Calculated properties

Compound & Symmetry & System & Method & Remark & Result \\
\hline
amorphous In-Ga oxide (In:Ga = 1:5) & - & O atom (neighbours Ga at 1.81 Å (which has 4 O), Ga at 1.91 Å (4 O), Ga at 2.01 Å (6 O); 3.63 Å from the defect) at an O vacancy (charge 0; the missing O was bonded to 3 Ga; nearest metals Ga at 1.4 Å, Ga at 1.8 Å, Ga at 2.2 Å, Ga at 3.4 Å and Ga at 3.4 Å), 1 eV broadening, energy scale calibrated to ZnO's measured peak & r2SCAN with a full core hole & not checked against measurements; a learned potential made the glass & cross section at the 1st of 4 maxima in the O K-edge NEXAFS spectrum 1.18 Mb; O K-edge XAS peak cross-section (peak 2 of 4) 0.74 Mb; σ_abs at the 3rd of 4 O K-edge peaks 1.26 Mb; photoabsorption cross-section σ at O K-edge peak 4 of 4 0.57 Mb \\
rutile TiO2 with 2 Y for Ti and 1 O vacancy in 8 formula units & - & lowest arrangement found, (110) film clamped to the lattice of SnO2, space group Imm2 & PBEsol & not checked against measurements; for one orientation of the dopants; the film keeps a shear from its dopants' order & in-plane epitaxial strain applied through basal lattice constant a (positive for tension) 0.45 %; in-plane epitaxial strain applied through c (positive for tension) 2.93 % \\
Rh(111)/Pca2_1-Hf0.5Zr0.5O2(111)/Rh(111) junction in short circuit & - & 6 cation planes thick, ordered alloy, fcc Rh strained to fit the film, abrupt single-domain model, polarization counted from cubic fluorite, with 1/2 H added for each outermost cation at its top interface, polarized away from the top interface & PBEsol with a finer k-mesh on r2SCAN+rVV10 geometries & the same calculation in HSE06 missed its lab check & E_C − E_F at the interface that the polarisation points away from 1.89 eV; electron barrier height for polarization directed toward the interface 1.91 eV; hole barrier Φ_h at the interface with negative bound polarization charge 2.12 eV; p-type Schottky barrier with polarisation pointing towards the interface 2.11 eV \\
La on Ta's site in a stack of amorphous Ta2O5 between TiN(001) electrodes with 5.2 more O per nm² & - & 2.9 Å from the outermost electrode layer at interface 1, site with 1 N + 6 O nearest neighbours, areal density 8.6×10¹³ cm⁻² & LAK & one site in one model; includes a wider rearrangement of the stack; not checked against measurements & formation energy at the electrode's Fermi level (against double hcp La and bcc Ta) -1.57 eV \\
amorphous In-Ga-O with In:Ga = 1:1 & - & O atom (bonded to 3 In and 1 Ga; 3.09 Å from the defect) at interstitial H (charge -1; as a hydroxyl; nearest metals Ga at 2.5 Å, In at 2.5 Å, In at 2.7 Å, In at 2.7 Å and In at 2.8 Å) & LAK on r2SCAN geometries & such values missed their lab check; a learned potential made the glass; it may ionize in a larger cell; metals trap two of the electrons, and in HSE06 such forms are almost never as stable as charge +1; includes a lasting rearrangement of the glass & NQCC C_Q for ¹⁷O 3.37 MHz \\
a free-standing (001) film of 6 cation layers cut from polar orthorhombic (Pca21) ZrO2 & - & polar axis c, with 2 H2O taken up on each face per 27 Å² cell, faces named by its polarization as cut & one-shot HSE06 on r2SCAN+rVV10 orbitals and geometries & the same calculation in r2SCAN+rVV10 missed its lab check; the film left that phase as it relaxed, and what it became depends on the search; rough, as the bare film leaves this phase & energy of adsorption on the initially bare film, per H2O (negative when energetically favoured) -1.196 eV \\
glassy LaAlO3 & - & reaction Al-O + H2 → Al-H + H-O of one molecule with one Al-O bond, at one 1.71 Å bond picked for a low product, with the attacked Al bonded to 4 O, and the leaving O to 1 Al and 2 La at angles of 128° and 130° to the bond, in the product & r2SCAN+rVV10 & a learned potential made the glass; other bonds change too; the molecule splits at another bond first; the attacked bond doesn't fully break & Al···O separation of the attacked centre and the leaving atom 1.83 angstrom; distance of the molecule's attacking hydrogen atom from the attacked aluminum atom 1.71 angstrom; distance between the molecule's attacking and transferred hydrogen atoms 3.27 angstrom; distance between the leaving O and the transferred H 0.99 angstrom \\
elementary step Si2H6(ad) → SiH3SiH2(ad) + H(ad) on acac-modified Ru(0001) (ligand density 2.5 nm⁻²) & - & 1.59 nm² cell, acac: acetylacetonate & r2SCAN+rVV10//rev-vdW-DF2 & not checked against measurements; an adsorbate has partly split; an adsorbed state may be short-lived; it may split as it lands & Δ_rE for separately adsorbed species 0.34 eV \\
pentatitanium trisilicide (Ti5Si3) & No. 193 & bound He–vacancy pair, with the vacancy on the Si site,, nearest neighbors of He: 2 Ti & r2SCAN & not checked against measurements & binding energy E_b between the vacancy and the He interstitial (zero-point vibrations omitted, positive if binding is favourable) 0.96 eV; interstitial He–vacancy binding energy including zero-point energy (positive = attractive) 0.96 eV \\
tantalum carbide (TaC) & No. 225 & bismuth diffusing by the vacancy mechanism, on the C sublattice, in a pair with one C vacancy & r2SCAN & this method missed its lab check; may not be converged with the cell's size & activation energy for diffusion with a frozen-in vacancy concentration 3.48 eV \\
pristine (010) facet of β-phase Ga2O3 & - & C atom (in C4F5; bonded to F and C, and to O of the surface) of reacted hexafluorobutadiene (split into F (on Ga) and C4F5 (on Ga and O)), surface concentration Γ = 0.73 nm⁻² & HSE06 ΔSCF on r2SCAN+rVV10 geometries & not checked against measurements; the surface is metastable, as it has a lower form; other products may be lower; less sure, as electrons probably drifted into a level that the hole pulls down & C 1s core-electron binding energy shift (ΔCEBE) relative to C bound to 2 F and C in an isolated C4F6 molecule -0.44 eV \\
hafnium nitride (HfN) & No. 225 & free-standing (100) slab, 0.68 nm thick,, 3-atomic-layer-thick film & r2SCAN & - & g(E_F), electronic density of states per atom at the Fermi level 0.329 states/(eV atom) \\
the reaction HCOOH* → CHOH* + O* on Mo(321) precovered with 2.4 (Cp) per nm² & - & 1.67 nm² cell & r2SCAN+rVV10//rev-vdW-DF2 & not checked against measurements; the layer has a lower arrangement that the search missed & Δ_rE for separately adsorbed species -1.19 eV \\
AuAl2 & Fm-3m & Zr migration by the vacancy mechanism, on Al's site, paired with a vacancy of Al & r2SCAN & not checked against measurements & solute–vacancy binding energy (positive = attractive) 0.22 eV \\
α-cristobalite SiO2(101) surface with 4.9 single silanol groups per nm² & - & band of the O-H stretch of weakly hydrogen-bonded OH bonded to Si (the higher in wavenumber of 2 such; 2 modes per cell) at the reacting site after the step Sn-O-H* + HfCl4 → Sn-O-HfCl3* + HCl (earlier: SnCl4 binds at O-H and loses Cl as HCl, then H2O replaces the grafted group's Cl with OH, releasing HCl (three times)), in-plane cell area of 1.6 nm² & rev-vdW-DF2 & not checked against measurements; the product may have lower forms & per-cell infrared absorption intensity for light polarized normal to the surface 23 km/mol \\
gaseous La(OEt)3 & - & name: triethoxolanthanum & ωB97M-V//ωB97X-D3(BJ) & - & weight of O-centered 2p orbitals in the vertical-ionization hole orbital 73 %; weight of H-centered 1s orbitals in the vertical-ionization hole orbital 16 %; weight of C-centered 2p orbitals in the vertical-ionization hole orbital 6 %; √⟨r²⟩ of the orbital emptied upon vertical ionization 1.6 angstrom \\